{"compound": "SrLa2Ru", "space_group": "R3m", "method": "r2SCAN", "mean Bader charge on lanthanum atoms [e]": 0.84, "mean Bader charge on ruthenium atoms [e]": -1.86}
{"compound": "MoBe2RbF8", "space_group": "R-3, rhombohedral", "method": "r2SCAN+SOC", "magnetocrystalline anisotropy K [MJ/m³]": -0.33, "E_MAE [meV per magnetic atom]": -0.34}
{"compound": "YFeC", "space_group": "Imma", "method": "r2SCAN", "paramagnetic Curie temperature θp [K]": -1420}
{"compound": "IrSrGe2", "space_group": "Cmcm, orthorhombic", "method": "r2SCAN", "absolute value of eQV_zz/h at the iridium nucleus [MHz]": 269, "Ir NQR frequency ν_NQR (highest line) [MHz]": 146}
{"compound": "AuTi3O", "space_group": "Cmcm, orthorhombic", "method": "r2SCAN", "principal component of the electric field gradient at the gold site [×10²¹ V/m²]": 31.0, "Au-site field-gradient asymmetry parameter": 0.24, "absolute value of eQV_zz/h at the gold nucleus [MHz]": 410, "Au NQR frequency ν_NQR (highest line) [MHz]": 207}
{"compound": "orthorhombic PrBO3", "system": "Pr-site Tm (Tm_Pr), at the allowed chemical potentials that minimize its formation energy", "method": "r2SCAN with HSE06 band edges", "ΔHf (EF = E_VBM + Eg/2) [eV]": 0.70}
{"compound": "NiCO5", "space_group": "P1, triclinic", "method": "HSE06", "calculated Eg^dir [eV]": 3.41}
{"compound": "Ba5Ge2Sb", "space_group": "I4/mcm, tetragonal", "method": "r2SCAN", "calculated Eg^dir [eV]": 0.12, "calculated band gap including spin-orbit coupling [eV]": 0.12}
{"compound": "Zn2AuLaGe", "space_group": "Imm2, orthorhombic", "system": "197Au Mössbauer spectrum", "method": "r2SCAN", "quadrupole splitting ΔEQ of Au [mm/s]": 1.46, "principal component of the electric field gradient at the gold site [×10²¹ V/m²]": 11.9, "Au-site field-gradient asymmetry parameter": 0.99}
{"compound": "LiB6C", "space_group": "Amm2, orthorhombic", "system": "holes", "method": "HSE06+SOC", "(S²σ/τ)_max at T = 300 K [×10¹⁰ W/(m K² s)]": 17, "(S²σ/τ)_max at T = 600 K [×10¹⁰ W/(m K² s)]": 49, "(S²σ/τ)_max at T = 900 K [×10¹⁰ W/(m K² s)]": 82}
{"compound": "GaIrRuY2", "space_group": "Imm2, orthorhombic", "method": "r2SCAN", "principal component of the electric field gradient at the iridium site [×10²¹ V/m²]": -37.9, "Ir-site field-gradient asymmetry parameter": 0.51, "absolute value of eQV_zz/h at the iridium nucleus [MHz]": 749, "Ir NQR frequency ν_NQR (highest line) [MHz]": 390}
{"compound": "GaCoMnTa", "space_group": "F-43m, cubic", "method": "GW (G0W0@HSE06)", "calculated Eg^dir [eV]": 0.79, "Z factor at the valence band edge": 0.75, "calculated band gap including spin-orbit coupling [eV]": 0.62, "calculated direct band gap with SOC [eV]": 0.74}